Calculated properties

## Hf5Ir3 intermetallic (P6_3/mcm), point defect Au_Ir, dopant: Au, 16.7%
HSE06 hybrid DFT results
density of states within about 0.4 eV of the Fermi energy: 0.642 states/eV per atom

## Cs2MoCl4Br2 (I4/mmm)
PBEsol+DMFT results
largest long-lived d-shell local moment in the paramagnetic state: 1.874 μB
max. d-shell μ_inst: 2.278 μB

## H2Cu3O2F4 (P2_1/c), point defect v_Cu^0 (site 2 of 2), supercell size: 44 atoms, reference: pure elements
r2SCAN+D3(BJ) results
remark: not the ground state; doubtful: it includes the strain energy of another functional's geometry
defect formation enthalpy ΔHf: 3.38 eV

## PdAu2Cu2Zn2 intermetallic, (001)-oriented film, around 12 Å in thickness, indices relative to the ordered structure's axes, outermost Au exchanged for In
SG4 results
calculated E_gap: 0.00 eV

## manganese niobium oxide (MnNbO4) (I-4m2), (100)-oriented surface, 3.9 Å thick
DFT (PBEsol) results
maximum local spin moment: 3.538 μB

## magnesium cadmium sulfide (Mg2Cd3S5) (Imm2)
OFR2 results
calculated widest gap in the density of states around EF: 1.777 eV
calculated E_LUMO − E_HOMO: 1.777 eV

## MgSc4C2S (P-6m2), (11-20)-oriented surface, 5.0 Å thick
r2SCAN+D3(BJ) results
WF: 3.13 eV

## Ca3Ga4Al2 intermetallic (C2/m), (010)-oriented surface, 4.4 Å thick
HSEsol results
remark: doubtful: it includes the strain energy of another functional's geometry
surface formation energy: 0.99 J/m2

## tantalum niobium vanadium carbide (Ta4NbV3C8) (Pmm2), point defect Va_C^0 (site 3 of 6), supercell of 32 atoms
r2SCAN meta-GGA results
mean outward displacement of first-shell atoms from the defect site: 0.090 angstrom
largest displacement of a host atom: 0.132 angstrom

## MgNi5AsP (C2/c)
r2SCAN meta-GGA results
density of states within about 0.4 eV of the Fermi energy: 0.575 states/eV per atom
energy relative to the composition-weighted average of MgNi5P2 and MgNi5As2 in their Immm forms: 5.794 meV per atom

## CsRbCd2SbAs (Imm2)
MACE-MPA-0 (machine-learned potential) results
G_VRH: 9.60 GPa
VRH Young's modulus: 24.32 GPa
max. Γ phonon freq. (computed cell): 141.8 cm^-1
energy relative to the composition-weighted average of CsRbCd2Sb2 and CsRbCd2As2 in their P4mm forms: 5.568 meV per atom
ν (Hill average): 0.267
longitudinal sound speed in the polycrystalline material: 2.453 km/s

## CaMgAgGa intermetallic (F-43m), (110)-oriented surface, 12.2 Å thick
DFT-LDA results
WF: 3.58 eV